Compound  System  Method  Remark  Result
low-density amorphous InGaZnO₄ (5.24 g/cm³)  O atom (bonded to 2 In and 2 Zn; 3.32 Å from the defect) at an O vacancy (charge 0; the missing O was bonded to 2 In and 1 Zn; nearest metals In at 1.6 Å, In at 1.7 Å, Zn at 2.2 Å, Ga at 3.2 Å and Zn at 3.3 Å)  HSE06 on r2SCAN geometries  such values missed their lab check; a learned potential made the glass  C_Q (e²qQ/h) of ¹⁷O -3.86 MHz
amorphous SiO₂ with 4.1 OH/nm²  reaction SiMe(NMe2)3 → SiC7H21N3(H)* (in which the surface's O-H bond parts, with what it took from the surface in brackets; SiMe(NMe2)3 = tris(dimethylamino)(methyl)silane), supercell area of 1.45 nm²  r2SCAN+rVV10  one patch of a glass that a learned potential made; the reference surface relaxed to a lower form; the slab has a lower form  dTS(N–H) of the bond formed in the reaction 1.38 Å; O–H separation at the saddle point for the bond that breaks 1.16 Å; lower bound on the saddle-point imaginary frequency 374 cm⁻¹
the gas-phase abstraction AlH(CH3)2 + H → AlH(CH2)(CH3) + H2  -  PBE0-D3(BJ)//ωB97X-D3(BJ)  the same calculation in ωB97M-V missed its lab check on activation energies  enthalpy of the doublet transition state relative to the separated reactants at 298 K 16.3 kJ/mol
Al2O3  recoiling Al atom, corundum structure, bonded to 6 O, 190-atom cell at 0 K, kicked about 3° off [10-10], 37° from pointing at a bonded neighbour, on a line that passes 0.6 Å from the Al atom 2.7 Å ahead, one trajectory after a recoil of 88.7 eV  r2SCAN molecular dynamics  -  number of Al lattice sites left unoccupied 1; number of O lattice sites left unoccupied 0.00; number of surviving interstitials, off-site atoms and antisites 1; number of same-species replacements 2; final PKA distance d_final from its starting site 2.6 Å
(10-14) FeCl₂ surface  reaction Fe(PMe3)2* + 2 Cl* → Fe vacancy + FeCl2(PMe3)2(g) at a top Fe atom (originally bonded to 5 Cl), cell area 1.50 nm²  RPBE//r2SCAN+rVV10  not checked against measurements; includes a rearrangement of the surface; its electronic state is in doubt; the vacancy's form may be peculiar to r2SCAN+rVV10  energy cost of releasing the etch product from the surface into the gas phase -1.49 eV
bare W(110) slab  reaction Mo(NtBu)2(NMe2)2 → Mo(NtBu)(NMe2)2* + NtBu* (Mo(NtBu)2(NMe2)2 = bis(tert-butylimido)bis(dimethylamido)molybdenum), surface cell area 1.48 nm², p = 10 Pa  transition-state theory on rev-vdW-DF2//r2SCAN+rVV10  this method missed its lab check on sticking probabilities; other bonds change too; the saddle covers only part of the step; with estimated vibrations  log10 of the net turnover frequency in s⁻¹ at 150 °C, neglecting competing reactions 4.2; log10 of the net turnover frequency in s⁻¹ at 250 °C, neglecting competing reactions 4.1; log10 of the net turnover frequency in s⁻¹ at 350 °C, neglecting competing reactions 4.1; log10 of the net turnover frequency in s⁻¹ at 450 °C, neglecting competing reactions 4.0
hydroxylated β-Ga2O3(010), with 5.8 terminal OH and 5.8 bridging OH per nm²  reaction O-H* + TiCl4 → O-TiCl3* + HCl (first ligand exchange), 1.37 nm² cell  r2SCAN+rVV10  other bonds change too  Ti–O distance for the bond formed in the reaction, in the product 2.04 Å
substitutional Ga at a site 2.1 Å below the Cu(111) surface  -  r2SCAN+rVV10 on rescaled rev-vdW-DF2 geometries  the same calculation in rev-vdW-DF2 missed its lab check on pure metals  energy change on replacing one copper atom with gallium drawn from gaseous GaH₃ less 3/2 H₂, the removed atom going to solid copper -1.89 eV; solute segregation energy (zero at the corresponding site 4.1 Å deep, negative where this site is more stable) 0.07 eV